First-principles data

rev-vdW-DF2 run on SiH3CH3 on Ni/Si-terminated NiSi(111) with 1.9 Me-amd nm⁻² preadsorbed, 1.54 nm² cell, Me-amd: N,N'-dimethylacetamidinate finished: d(C–H) in the adsorbate = 1.10 Å, d(C–Si) in the adsorbate = 1.87 Å, d(Si–H) in the adsorbate = 1.50 Å